r²SCAN gives NbTa2O8 (P-1, triclinic) a formation energy of -2.85 eV/atom. r²SCAN gives PdInF5 (P21) a formation energy of -2.16 eV/atom. r²SCAN predicts that Au4Ag2Ra (C2/m, monoclinic) has a formation energy of -0.35 eV/atom. r²SCAN gives Al2Ag3La3 (Pm, monoclinic) a formation energy of -0.38 eV/atom. r2SCAN+rVV10 predicts that Cu4WSe5 (P2/c) has a formation energy of -0.26 eV/atom. r2SCAN+rVV10 gives SnPtIrSiSb (P2_1, monoclinic) a formation energy of -0.54 eV/atom. r²SCAN predicts that TiGeO4 (P2/c) has a formation energy of -2.54 eV/atom. r²SCAN gives MgSrPF (C2/m, monoclinic) a formation energy of -2.25 eV/atom.